Formula	Symmetry	Method	Minimum optical phonon frequency ω_min at the Γ point (imaginary modes negative) [cm-1]
CrNbHf₄N₆	#38	DFT (PBEsol)	127.4
NbRu₂VN₄	#156	PET-OMat-S (machine-learned potential)	-107.8
Sr3PbH2	Cmcm	DFT (PBEsol)	30.70
Pb₃SnMg₄Sr₄	#6	PET-OMAD-S (machine-learned potential)	46.44